At the PET-OMat-S (machine-learned potential) level, NiIrPt4Al8 (P2/m) shows a lowest q = 0 optical phonon frequency ν_opt (minus sign if imaginary) of 75.70 cm^-1.

At the HSE06 hybrid DFT level, Li₂RaGeSe₄ (I4̄2m) (-0.8% uniaxial strain along [100]) shows a c-axis lattice parameter of 8.676 angstrom, a density of 4.888 g/cm3, a ⟨dNN⟩ of 2.554 angstrom, a min. Ra–1NN distance of 3.357 angstrom, a maximum distance from Ra to its first-shell neighbors of 3.510 angstrom and an average Poisson strain of 0.272 %.

According to MACE-MPA-0 (machine-learned potential), LiSc₂OsO₆ (P2₁/c) (+1.5% biaxial strain in the (001) plane, other dimensions held) has an energy relative to the unstrained structure of 1.164 meV atom⁻¹ and an average in-plane normal stress (+ tensile, − compressive) of 1.647 GPa.

According to r2SCAN meta-GGA, La₂NiCu (P4/mmm) has an electronic density of states near the Fermi level (within about 0.2 eV) of 0.936 states/eV per atom, a Fermi-surface average of vF of 4.113 10⁵ m/s and an energy relative to the P21/m phase of 66.51 meV atom⁻¹.

At the HSE06+D3 level, C₅N₄ (R3c) (+2.25% shear strain between [1-100] and [11-20]) (remark: doubtful) shows a direction-averaged hole mass mh (harmonic mean) of 3.732 m₀.

According to evGW0@r2SCAN, B₂Al₄As₅P (P3m1) has a calculated smallest valence-to-conduction band gap at the same k-point of 1.264 eV.

At the rVV10 level, TiVS₃Se (Pm) shows a lowest q = 0 optical phonon frequency ν_opt (minus sign if imaginary) of 63.81 cm^-1.

According to MACE-MPA-0 (machine-learned potential), Y3NbO7 (Cmcm) (remark: without LO-TO splitting) has a top zone-centre optical mode of 866 cm^-1.

At the DFT (PBEsol) level, Rb2KAg3Sb2 (R-3m) shows a calculated smallest valence-to-conduction band gap at the same k-point of 1.343 eV.

According to r2SCAN meta-GGA, In₅AlP₅Sb (Pmm2) has a lattice parameter along the a axis of 4.198 angstrom, a b-axis length of 4.198 angstrom, a c-axis lattice parameter of 17.79 angstrom, a density of 4.648 g/cm3, a ⟨dNN⟩ of 2.545 angstrom and a min. Al–1NN distance of 2.427 angstrom.

According to PBEsol+DMFT, CuNiO₂ (R3̄m) has a largest long-lived d-shell local moment in the paramagnetic state of 1.401 Bohr magnetons, a largest equal-time local magnetic moment of any d shell of 1.671 Bohr magnetons and a quasiparticle mass enhancement of 3.789.

At the DFT (PBEsol) level, WCoCu (I4mm) shows a ΔHf of 0.22 eV atom⁻¹.

According to HSE06 hybrid DFT, CoCr2Se4 (C2/m) (+1.5% biaxial strain in the (001) plane) has a net magnetic moment μ of 1.00 μ_B/atom.

According to r2SCAN meta-GGA, Ti₂Co₃Ag₂ (R3m) has an electronic density of states near the Fermi level (within about 0.2 eV) of 0.677 states/eV per atom and a highest spin moment of any atom of 2.083 Bohr magnetons.

According to DFT (PBEsol), BaSrAg₂Sb₂ (P3̄m1) has a V/N of 28.8 Å³ per atom.

According to DFT (PBEsol), Ti₄B₂SnPb (P2/m) has an electronic density of states near the Fermi level (within about 0.2 eV) of 0.357 states/eV per atom, a G_VRH of 73.70 GPa, a VRH-averaged elastic modulus E of 182.5 GPa, a Voigt-Reuss-Hill Poisson ratio ν_VRH of 0.238, a polycrystalline longitudinal sound velocity of 5.533 km/s and a polycrystalline transverse sound velocity of 3.244 km/s.

According to DFT (PBEsol), Co₃Ni (P4/mmm) (remark: without LO-TO splitting) has a top zone-centre optical mode of 260 cm^-1.

According to MACE-MPA-0 (machine-learned potential), TaTiN (P4/nmm) has a V/N of 12.7 Å³ per atom.

According to DFT (PBEsol), Zr₄AlIn (Cm) has an electronic density of states near the Fermi level (within about 0.4 eV) of 0.964 states/eV per atom and a ΔE relative to the P6̄m2 configuration of -4.836 meV atom⁻¹.

According to r2SCAN+rVV10, PdS₂Br₆ (P1̄) (at 4 GPa) (remark: doubtful) has a direction-averaged hole mass mh (harmonic mean) of 0.548 m₀.

According to HSE06 hybrid DFT, molybdenum trisulphide (P4̄2₁m) has a calculated band-gap energy of 0.00 eV.

According to DFT (PBEsol), K₂Zn₂STeSe (Cm) (remark: doubtful) has a direction-averaged hole mass mh (harmonic mean) of 0.468 m₀.

According to GFN1-xTB (tight binding), TaRu₈ (I4/mmm) (+1% uniaxial strain along [001], other dimensions held) has an energy relative to the unstrained structure of 2.155 meV atom⁻¹ and a σ (uniaxial, tension positive) of 3.549 GPa.

According to HSE06 hybrid DFT, Ge₄Si₅C₃ (P3m1) has an electronic density of states near the Fermi level (within about 0.4 eV) of 0.064 states/eV per atom.